Computed values

The (110) surface of LaRhGe (C2/m) (8.2 Å film) was studied in DFT-PBEsol, where its density of states within about 0.2 eV of the Fermi energy equals 0.884 states/eV per atom.

Within vdW-DF-C09, MgPd$_{5}$Ag$_{4}$ (P4/mmm) is found to have a density of states within about 0.2 eV of the Fermi energy of 0.271 states/eV per atom.

the Fe$_{2}$Sb$_{3}$ (10$\bar{1}$1) surface (R$\bar{3}$c) (10.4 Å film) was studied in AM05, where its density of states within about 0.2 eV of the Fermi energy equals 0.837 states/eV per atom, its spin polarization around the Fermi energy equals -21.14 % and its highest spin magnetic moment among all atomic sites equals 2.363 μB.

Within DFT (LDA), Ta$_{2}$Rh$_{3}$ (Fdd2) is found to have a density of states within about 0.2 eV of the Fermi energy of 0.701 states/eV per atom.

Within DFT-PBEsol, the SrPd$_{2}$Sb (100) surface (Pnma) (7.8 Å film) is found to have a density of states within about 0.2 eV of the Fermi energy of 0.658 states/eV per atom.

the V$_{5}$Cr$_{4}$Zn (110) surface (P4/mmm) (6.2 Å film) was studied in DFT (r2SCAN), where its density of states within about 0.2 eV of the Fermi energy equals 1.064 states/eV per atom.

The (11-20) surface of BaAgZn2 (R-3m) (9.0 Å film) was studied in optB88-vdW, where its density of states within about 0.2 eV of the Fermi energy equals 0.671 states/eV per atom.

The (001) surface of Ba2TaO4 (I4/mmm) (19.9 Å film) was studied in hybrid DFT (HSE06), where its density of states within about 0.2 eV of the Fermi energy equals 0.265 states/eV per atom.

Within hybrid DFT (HSE06), TaNbWMo (P4mm) is found to have a density of states within about 0.2 eV of the Fermi energy of 0.595 states/eV per atom and an average v$_{F}$ of 7.487 10⁵ m/s.

the Mg$_{2}$Pd$_{3}$Sn$_{2}$ (11$\bar{2}$0) surface (R3m) (9.0 Å film) was studied in DFT-PBEsol, where its density of states within about 0.2 eV of the Fermi energy equals 0.423 states/eV per atom.

Within DFT-PBEsol, Zr$_{2}$In (P6$_{3}$/mmc) is found to have a density of states within about 0.2 eV of the Fermi energy of 1.079 states/eV per atom, a modulus of rigidity (Hill average) of 51.05 GPa, a Young's modulus (Voigt–Reuss–Hill average) of 132.3 GPa, a C11 of 182.7 GPa, a C12 of 96.83 GPa and a C13 of 51.17 GPa.

Within hybrid DFT (HSE06), the RhPt$_{4}$ (10$\bar{1}$1) surface (R$\bar{3}$m) (4.8 Å film) is found to have a density of states within about 0.2 eV of the Fermi energy of 0.957 states/eV per atom.

Within HISS, the HfTi$_{2}$V$_{2}$N$_{5}$ (110) surface (I4/mmm) (8.5 Å film) is found to have a density of states within about 0.2 eV of the Fermi energy of 0.255 states/eV per atom.

RhPd$_{4}$ (R$\bar{3}$m) was studied in hybrid DFT (HSE06), where its density of states within about 0.2 eV of the Fermi energy equals 1.118 states/eV per atom.

The (10-11) surface of MgZr2 (C2/m) (5.5 Å film) was studied in hybrid DFT (HSE06), where its density of states within about 0.2 eV of the Fermi energy equals 0.661 states/eV per atom.

Within GAM, Sc$_{2}$Mn$_{2}$Ga$_{2}$C (C2/m) is found to have a density of states within about 0.2 eV of the Fermi energy of 0.699 states/eV per atom.